BN in P6$_{3}$mc, wurtzite-type, stretched along [0001] with transverse and shear stresses relaxed to zero | r2SCAN | minimum B–N distance at maximum stress among atoms that are neighbors in the unstrained crystal 1.55 Å | d$_{max}$(B–N) at peak stress over pairs that are neighbors at zero strain 1.78 Å